* Cr1 F8 Na5 [R-3m, No. 166]: PBE+U magnetic moment 0.21 Bohr magnetons per atom
* Cu2 Gd1 Ge4 La1 [Immm, No. 71]: PBE+U formation energy from the elements -0.55 eV/atom